Computed values

Calculations on hexagonal Ti2CoS3 (P6_322, hexagonal) with WC (remark: not the ground state; doubtful: it includes the strain energy of another functional's geometry) yield an energy of mixing from TiS and CoS in the P63/mmc structure of 127.3 meV/atom.